DFT results

formula; symmetry; system; method; remark; result
PbInTe2(10-17) surface; R-3m; -; r²SCAN+rVV10; -; work function φ 4.36 eV
Mn2ScO4; Imma; point defect v_O^×, oxygen chemical potential at its upper limit; DFT-r2SCAN; -; formation energy 4.29 eV
Ba7Sr5Mo4N16; P21; -; DFT-HSE06; -; calculated VBM–CBM gap 3.07 eV
Mg2CdZn2S5; I-4m2; -; DFT-r2SCAN; -; "hydrogenic donor ionization energy ED 58.7 meV; effective donor Bohr radius aD 15.9 Å; static permittivity εs in the screened Coulomb potential of a point charge 7.7"
wolframite-type MgMoO4; -; -; DD-r²SCANH with spin-orbit coupling; -; Eg^dir − Eg (DD-r2SCANH) 0.01 eV
Ca12Fe8Zr8SnSi3O48; I-4; -; r²SCAN+U; -; "ρ 4.28 g/cm³; energy relative to competing phases 11 meV per atom"
Na8Tl7Ni8FeF48; P312; -; DFT-HSE06; the magnetic order is undecided; "maximum atomic magnetic moment μ_max 4.14 μB; magnetisation μ0M 0.03 T; FM stabilisation energy against the most favourable competing order 0.0 meV per magnetic atom"
half-Heusler LiMgSb(1 1 0) surface; -; -; r²SCAN+rVV10; -; "electron affinity at the semilocal level 3.14 eV; ionisation potential from a semi-local functional 4.61 eV"